DFT results

a free-standing (110) film of 6 cation layers cut from rutile (P42/mnm) TiO2, 2×1 cell, bare by r²SCAN on r²SCAN+rVV10 geometries (remark: not checked against measurements) => surface formation energy (mean of both faces) 0.63 J/m2, absolute vacuum-level difference between the two surfaces 0.00 eV